Sb, (101̄1)-oriented film, thickness ~11 Å, Bi replacing the outermost Sb atoms by PBE+D3(BJ) (remark: doubtful: a label or description may not fit the structure that was computed) -> work function 4.0 eV
(001)-oriented rock-salt LaSe surface in Fm3̄m, No. 225, film 12.2 angstroms in thickness by PBE+SOC -> work function 2.5 eV